First-principles data

formula  symmetry  case  method  remark  ΔE<sub>f</sub> [eV]
ordered TiTa<sub>0.5</sub>Nb<sub>0.5</sub>Al<sub>6</sub>  Pmmm, no. 47  neutral point defect V<sub>Al</sub> (site 6 of 6), 32-atom cell, chemical potentials of the pure elements  optB88-vdW  doubtful: it includes the strain energy of another functional's geometry  2.5
SnSi<sub>2</sub>  P3m1, no. 156  neutral point defect V<sub>Sn</sub> (site 1 of 4), tin-rich, 36 atoms/cell  PET-OMat-S (machine-learned potential)  -  2.5
ZnAl<sub>3</sub>C<sub>3</sub>  R3m, no. 160  neutral point defect V<sub>Zn</sub>, 28-atom cell, chemical potentials of the pure elements  PET-OMAD-S (machine-learned potential)  -  2.9
TaSi<sub>3</sub>C<sub>4</sub>  P3m1, no. 156  neutral point defect Ta<sub>Si</sub> (site 1 of 3), 32-atom cell, chemical potentials of the pure elements  PET-OMAD-S (machine-learned potential)  -  2.2
Li<sub>2</sub>NbBiO<sub>6</sub>  R3, no. 146  neutral point defect V<sub>Bi</sub>, 40-atom cell, chemical potentials of the pure elements  SevenNet-0 (machine-learned potential)  -  4.9
LiAgTa<sub>2</sub>O<sub>6</sub>  R3, no. 146  neutral point defect V<sub>Ta</sub> (site 2 of 2), 40-atom cell, chemical potentials of the pure elements  GGA-PBEsol  -  13.2
ordered InP<sub>0.25</sub>As<sub>0.5</sub>Sb<sub>0.25</sub>  Pmm2, no. 25  neutral point defect P<sub>Sb</sub>, 32-atom cell, chemical potentials of the pure elements  r2SCAN+D3(BJ)-ATM  doubtful: it includes the strain energy of another functional's geometry  0.0
InAl<sub>2</sub>Sb<sub>3</sub>  Cm, no. 8  neutral point defect Al<sub>In</sub>, 30-atom cell, chemical potentials of the pure elements  r²SCAN  -  0.0
CaCuP  P63/mmc  neutral Ca vacancy, 24-atom cell, from the pure elements  GGA-PBEsol  -  3.6
TiMoS<sub>2</sub>Se<sub>2</sub>  P3m1, no. 156  neutral point defect Se<sub>Mo</sub>, 24-atom cell, chemical potentials of the pure elements  r²SCAN  doubtful: it includes the strain energy of another functional's geometry  5.2
PbZrTe<sub>3</sub>  R3m, no. 160  neutral point defect V<sub>Te</sub> (site 3 of 3), 35-atom cell, chemical potentials of the pure elements  rev-vdW-DF2  -  0.9
1T'-MoTe<sub>2</sub>  -  neutral point defect V<sub>Te</sub> (site 1 of 4), molybdenum-rich, 24 atoms/cell  PET-OMat-S (machine-learned potential)  doubtful: it includes the strain energy of another functional's geometry  1.9
ordered In<sub>0.5</sub>Al<sub>0.5</sub>P<sub>0.5</sub>Sb<sub>0.5</sub>  Pmm2, no. 25  neutral point defect In<sub>Sb</sub>, 32-atom cell, chemical potentials of the pure elements  r²SCAN  -  1.6
tetragonal PbTiO<sub>3</sub>  P4mm, no. 99  neutral point defect V<sub>Ti</sub>, 30-atom cell, chemical potentials of the pure elements  GGA-PBEsol  -  12.0
ordered W<sub>0.25</sub>Mo<sub>0.75</sub>S<sub>2</sub>  P-6m2, no. 187  neutral point defect Li<sub>i</sub>, 48-atom cell, chemical potentials of the pure elements  PET-OMat-S (machine-learned potential)  doubtful: it includes the strain energy of another functional's geometry  -1.1
1T-PdTe<sub>2</sub>  -  neutral point defect V<sub>Te</sub>, tellurium-rich, 27 atoms/cell  MACE-MPA-0 (machine-learned potential)  -  1.1
rhombohedral RbLaS2  R-3m  neutral rubidium vacancy (VRb), 28-atom host supercell, chemical potentials taken from the elemental phases  SevenNet-0 (machine-learned potential)  -  2.2
BiSbSe<sub>2</sub>Te  R3m, no. 160  neutral point defect Te<sub>Bi</sub>, 35-atom cell, chemical potentials of the pure elements  SevenNet-l3i5+D3(BJ) (machine-learned potential)  -  0.9
ordered Sn<sub>0.5</sub>Ge<sub>0.25</sub>Si<sub>0.25</sub>O<sub>2</sub>  C2, no. 5  neutral point defect Ge<sub>i</sub>, 24-atom cell, chemical potentials of the pure elements  GGA-PBEsol  -  0.7
ordered HfTa<sub>0.5</sub>Nb<sub>0.5</sub>C<sub>2</sub>  C2/m, no. 12  neutral point defect V<sub>Hf</sub> (site 1 of 3), 32-atom cell, chemical potentials of the pure elements  SevenNet-l3i5 (machine-learned potential)  -  6.3
ordered Mg<sub>0.2</sub>Zn<sub>0.8</sub>Te  Cm, no. 8  neutral point defect V<sub>Te</sub> (site 3 of 5), 30-atom cell, chemical potentials of the pure elements  r²SCAN  -  3.5
In2GaAl3N6  P3m1  neutral H interstitial, 36-atom cell, from the pure elements  SevenNet-0 (machine-learned potential)  -  0.4
KCu<sub>3</sub>O<sub>2</sub>  R-3m, no. 166  neutral point defect Cu<sub>i</sub>, 24-atom cell, chemical potentials of the pure elements  MACE-MPA-0 (machine-learned potential)  -  0.5
ordered Mg<sub>0.5</sub>Hg<sub>0.25</sub>Zn<sub>0.25</sub>O  Amm2, no. 38  neutral point defect V<sub>Zn</sub>, 32-atom cell, chemical potentials of the pure elements  GGA-PBE  -  5.2